Q: What does transition-state theory on HSE06-D3(BJ)//r²SCAN+rVV10 give for trichloro(cyclopentadienyl)hafnium adsorbed on a full inhibitor layer of acetylacetone (enol) (bound by Hacac + OH* → C5H7O2* + H2O; 3.3 per nm²) on amorphous HfO₂ with 6.7×10¹⁴ OH/cm² (1.19 nm² cell, gas at 10 Pa) (remark: not checked against measurements; one patch of a glass that a learned potential made; with estimated vibrations)?
A: The log₁₀ of the equilibrium fractional surface coverage of the undissociated molecule at 250 °C, reactions excluded is -7.9.

Task: estimate the transition-state theory on r²SCAN+rVV10 result for dicobalt hexacarbonyl tert-butylacetylene adsorbed on a full inhibitor layer of aniline (bound by aniline → C6H6N* + ½ H2; 4.5 per nm²) on bare TiN(100) slab (1.78 nm² cell, gas at 10 Pa) (remark: not checked against measurements; with estimated vibrations).
Answer: log₁₀ of the equilibrium fractional surface coverage of the undissociated molecule at 250 °C, reactions excluded -9.9

Task: estimate the transition-state theory on r²SCAN+rVV10 result for H2O adsorbed on a full inhibitor layer of butyl(dimethylamino)dimethylsilane (bound by SiMe2(nBu)(NMe2) → SiC8H20N* + ½ H2; 2.0 per nm²) on bare W(110) (1.48 nm² cell, gas at 10 Pa) (remark: this method missed its lab check on layers' densities and losses).
Answer: log₁₀ of the equilibrium fractional surface coverage of the undissociated molecule at 250 °C, reactions excluded -9.1